Calculated properties

Q: What does r2SCAN give for K2CuAgHf2O6 [Amm2]?
A: The computed bandgap energy is 1.68 eV.

Task: estimate the HSE06 result for Sc4Ni3In [R-3m, #166].
Answer: elastic modulus C33 168.6 GPa, elastic modulus C44 43.17 GPa, Voigt-Reuss-Hill Poisson ratio ν_VRH 0.331, longitudinal acoustic velocity (polycrystalline average) 5.200 km s⁻¹, transverse elastic wave velocity in the polycrystal 2.612 km s⁻¹ and Debye temperature from elastic constants 336.7 K

Task: estimate the SevenNet-0 (machine-learned potential) result for RuCo2NiAl4 [P4/mmm, #123].
Answer: frequency of the lowest Γ-point optical mode (negative values denote imaginary frequencies) 104.9 cm^-1

Q: What does PBEsol give for ZrSi6CGe6 [R3m, #160]?
A: The ΔEf is 0.19 eV atom⁻¹.

Task: estimate the HSE06+D3 result for C2N2O [Cmce, #64].
Answer: computed bandgap energy 6.54 eV

Task: estimate the PBEsol result for Li2NaTaSe2S2 [Fmm2, #42].
Answer: computed direct band gap 2.458 eV

Q: What does LDA give for SrO2 [I4/mmm, #139] (under uniaxial strain of +1% in the [100] direction)?
A: The computed bandgap energy is 2.54 eV.

Task: estimate the Stillinger-Weber (force field) result for ordered ZnS0.6Se0.4 [R3m, #160].
Answer: V/N 21.0 A^3/atom

Q: What does r2SCAN give for Y2OS2 [P4/nmm, #129] (remark: doubtful: it includes the strain energy of another functional's geometry)?
A: The ΔEf is -2.88 eV atom⁻¹.

Task: estimate the PBEsol result for Cr2TaNb2N5 [P1, #1].
Answer: V/N 9.7 A^3/atom

Task: estimate the r2SCAN result for ZrCo2As2 [P-3m1].
Answer: mass density 7.633 g/cm³, average nearest-neighbor distance 2.376 Å, unit-cell parameter a 3.835 Å, lattice parameter c 6.130 Å and avg. NN distance at the As site (4 neighbors) 2.283 Å

Q: What does PET-MAD-S 1.6 (machine-learned potential) give for CuGaSTe [Cc, #9] (remark: without LO-TO splitting)?
A: The maximum zone-center phonon frequency (no LO-TO splitting) is 312 cm^-1.